Formula, System, Method, Remark, Activation barrier (from the adsorbed state) [eV], Transition-state energy (relative to the separated reactants) [eV], Reverse barrier [eV]
α-quartz SiO2(10-10) with 7.6 vicinal silanols per nm², "etch step (*O)3SiF + H2O(g) → (*O)2SiF(OH) + *OH (H2O breaking the Si-O back bond), 1.31 nm² cell", HSE06-D3(BJ)//r2SCAN+rVV10 with a CCSD(T) cluster correction, r2SCAN+rVV10 missed its lab check on barriers, 1.83, 1.06, 1.23